First-principles data

compound & space group & theory & elastic constant C11 [GPa] & elastic constant C12 [GPa] & elastic constant C13 [GPa] & elastic constant C33 [GPa] & elastic constant C44 [GPa] & elastic constant C66 [GPa] \\
\hline
Zr6NbAu & I4/mmm & DFT (r2SCAN) & 151 & 78.3 & 95.8 & 128 & 45.2 & 46.2 \\